DFT-r2SCAN run on SrPtSb [P-6m2] (remark: without dispersion, so weakly bound layers or chains may lie too far apart) finished: lattice constant a = 4.525 Å, lattice constant c = 4.570 Å; vs measured: a = 4.504, c = 4.507 Å (ordered AlB2 type)
r2SCAN+rVV10 run on the 180° domain wall on (11-20) in wurtzite Al0.917Sc0.083N, the armchair inversion boundary, one random arrangement of 240 sites finished: lattice constant a (of a single domain) = 3.140 Å, lattice constant c (of a single domain) = 4.995 Å
DFT-PBEsol run on layered hexagonal (held flat) AlN, clamped to the wurtzite phase's (0001) plane at -1% biaxial strain (remark: not checked against measurements) finished: lattice constant a = 3.082 Å, lattice constant c = 4.448 Å
DFT-HSE06 run on wurtzite Al0.83Sc0.17N with compensating vacancies on 2.08% of the cation sites and compensating vacancies on 2.08% of the N sites, stress-free, one quasi-random Al39Sc8N47 cell finished: lattice constant a = 3.187 Å, lattice constant c = 4.995 Å
DFT-PBEsol run on NaCl-type MgO with 2 Ba substituted for Mg per 16 formula units, one quasi-random cell, stress-free, space group Fmm2, pseudocubic axes a ≤ b ≤ c (remark: not checked against measurements; the rock-salt cell is partly reconstructed) finished: lattice constant a = 4.167 Å, lattice constant b = 4.621 Å, lattice constant c = 4.621 Å, volume per formula unit = 22.23 Å³, largest deviation of a cell angle from 90° = 2.1 degrees
r2SCAN+rVV10 run on rutile-structured TiO2 with Ti-site co-substitution of 2 Ga and 2 Ta per 8-f.u. supercell, lowest-energy arrangement identified, zero stress, space group Cm (No. 8), axes of the ideal rutile cell with a ≤ b (remark: not checked against measurements) finished: lattice constant a = 4.617 Å, lattice constant b = 4.617 Å, lattice constant c = 2.986 Å, volume per formula unit = 31.82 Å³, largest deviation of a cell angle from 90° = 0.4 degrees
DFT-PBEsol run on anatase-phase TiO2, (100) film at +1% biaxial strain, space group Imma, the ideal anatase cell's axes (remark: not checked against measurements) finished: lattice constant a = 3.737 Å, lattice constant b = 3.807 Å, lattice constant c = 9.648 Å, volume per formula unit = 34.32 Å³
r2SCAN+rVV10 run on wurtzite GaN with Gd on 8.33% of the cation sites, (0001) film at -2% biaxial strain, one quasi-random Ga44Gd4N48 cell (remark: not checked against measurements) finished: lattice constant a = 3.170 Å, lattice constant c = 5.289 Å